BaFeN3 in P-1, triclinic; DFT-r2SCAN; D(E) averaged from about 0.4 eV below to about 0.4 eV above EF: 0.337 states/eV per atom; spin polarization near EF: 15.32 %; highest spin magnetic moment among all atomic sites: 1.130 μB
Nb14WZn in P4/mmm, tetragonal, neutral zinc antisite on the niobium site (ZnNb) (site 2 of 5), 32-atom cell; BEEF-vdW; D(E) averaged from about 0.4 eV below to about 0.4 eV above EF: 1.032 states/eV per atom
Br2I4NbRb2 in C2/m, monoclinic; HISS; D(E) averaged from about 0.4 eV below to about 0.4 eV above EF: 0.285 states/eV per atom
PdTa in P4/nmm, tetragonal, palladium-site arsenic (AsPd), 1 in 16; DFT-PBEsol; D(E) averaged from about 0.4 eV below to about 0.4 eV above EF: 0.665 states/eV per atom
PtAuAl4 in P4/mmm, Pb substituting for Al, 1 in 16; DFT-PBEsol; D(E) averaged from about 0.4 eV below to about 0.4 eV above EF: 0.355 states/eV per atom
Al6CuNi3Ru2 in P4mm, tetragonal, neutral nickel antisite on the copper site (NiCu), 48-atom cell; DFT-HSE06; D(E) averaged from about 0.4 eV below to about 0.4 eV above EF: 0.285 states/eV per atom
Al2CoMn2Ni2Pt in P-4m2, tetragonal; vdW-DF2; D(E) averaged from about 0.4 eV below to about 0.4 eV above EF: 0.573 states/eV per atom; spin polarization near EF: 0.44 %; highest spin magnetic moment among all atomic sites: 3.090 μB
Ag3Al2Sc in P63/mmc, hexagonal; DFT-PBEsol; D(E) averaged from about 0.4 eV below to about 0.4 eV above EF: 0.437 states/eV per atom
CoFeMnPt in P4mm, tetragonal; optB88-vdW; D(E) averaged from about 0.4 eV below to about 0.4 eV above EF: 1.226 states/eV per atom; spin polarization near EF: 0.84 %; highest spin magnetic moment among all atomic sites: 2.799 μB
Ca2Ir3V in P63/mmc, hexagonal; HSE12; D(E) averaged from about 0.4 eV below to about 0.4 eV above EF: 0.436 states/eV per atom
AsGaInN in Cm, monoclinic, neutral gallium antisite on the indium site (GaIn) (next to 1 As and 3 N), 32-atom cell; r²SCAN+D4; D(E) averaged from about 0.4 eV below to about 0.4 eV above EF: 0.109 states/eV per atom
Sr2Ti2Sb2OF2 in I4/mmm, Sn substituting for Sb, 1 in 8; DFT-PBEsol; D(E) averaged from about 0.4 eV below to about 0.4 eV above EF: 0.344 states/eV per atom